Simulation summary

We ran AM05 on YSc₂InN₄ (Pmm2) and found that its harmonic average of the effective mass of holes over crystal directions is 0.356 m₀. When ordered AlP₀.₅Sb₀.₅ (P3m1) is calculated with LDA, the harmonic average of the effective mass of holes over crystal directions is 0.268 m₀. When PbZrO₃ (Amm2) (-1% (001) biaxial strain) is calculated with LDA, the harmonic average of the effective mass of holes over crystal directions is 0.529 m₀, the energy difference ΔE with respect to the unstrained lattice is 2.461 meV atom⁻¹ and the average in-plane stress (tensile positive) is -2.796 GPa. When ordered K₀.₅Li₀.₅TaO₃ (R32) is calculated with PBEsol, the harmonic average of the effective mass of holes over crystal directions is 2.163 m₀. We ran PBE on ordered ZnSe₀.₄Te₀.₆ (R3m) (+2% (101̄0) biaxial strain) and found that its harmonic average of the effective mass of holes over crystal directions is 0.165 m₀, its energy difference ΔE with respect to the unstrained lattice is 5.634 meV atom⁻¹ and its average in-plane stress (tensile positive) is 1.705 GPa. We ran GFN1-xTB (tight binding) on B₆N₅P (Cm) (-1% (010) biaxial strain) and found that its harmonic average of the effective mass of holes over crystal directions is 0.600 m₀, its energy difference ΔE with respect to the unstrained lattice is 3.624 meV atom⁻¹ and its average in-plane stress (tensile positive) is -8.565 GPa. We ran LAK on Ga₃PAs₂ (P6₃mc) (-0.8% (101̄0) biaxial strain) and found that its harmonic average of the effective mass of holes over crystal directions is 0.226 m₀. When tetragonal perovskite BaTiO₃ (-3% (100) biaxial strain) is calculated with LDA (remark: doubtful), the harmonic average of the effective mass of holes over crystal directions is 1.074 m₀, the energy difference ΔE with respect to the unstrained lattice is 26.36 meV atom⁻¹ and the average in-plane stress (tensile positive) is -12.72 GPa. We ran PBEsol on La₂Ti₂O₇ (Fd3̄m) (constrained to the La₂Zr₂O₇ lattice) (remark: doubtful) and found that its harmonic average of the effective mass of holes over crystal directions is 0.669 m₀. We ran LDA on ordered Ge₁.₅Si₁.₅N₄ (Pm) (-0.5% (100) biaxial strain) and found that its harmonic average of the effective mass of holes over crystal directions is 1.290 m₀. When ordered Hg₀.₅Zn₀.₅S (Cm) (-0.8% (001) biaxial strain) is calculated with r2SCAN, the harmonic average of the effective mass of holes over crystal directions is 0.273 m₀, the energy difference ΔE with respect to the unstrained lattice is 0.792 meV atom⁻¹ and the average in-plane stress (tensile positive) is -0.666 GPa. We ran r²SCAN+rVV10 on Ga₂S₂Te (I4₁md) (-3.6% (001) biaxial strain) and found that its harmonic average of the effective mass of holes over crystal directions is 0.472 m₀.